DFT results

intermetallic TaCo2Cu [P4/mmm]
functional: HSE06
remark: doubtful: it includes the strain energy of another functional's geometry
energy of formation: 0.22 eV per atom

Na2LiSbS4 [P-42m]
functional: optB86b-vdW
energy of formation: -0.81 eV per atom